DFT results

## a-InGaZnO4 cooled at a rate of 270 × 10¹² K/s, Zn atom (bonded to 4 O at 1.89 to 2.06 Å), no defects, quench #8
LAK on r2SCAN geometries results
remark: such values missed their lab check; a learned potential made the glass
quadrupole coupling C_Q of ⁶⁷Zn: -23.9 MHz